{"formula": "ordered YIn0.5Ga0.5", "sg": "Amm2", "xc": "DFT-r2SCAN", "cell volume per atom [Å^3/atom]": 26}
{"formula": "Lu2IrNi3", "sg": "R-3m", "xc": "r2SCAN+rVV10", "cell volume per atom [Å^3/atom]": 15}
{"formula": "Cd2ZnS2Te", "sg": "P3m1", "xc": "PET-OMAD-S (machine-learned potential)", "cell volume per atom [Å^3/atom]": 26}
{"formula": "Ga4NAs2P", "sg": "R3m", "xc": "PET-OMat-S (machine-learned potential)", "cell volume per atom [Å^3/atom]": 20}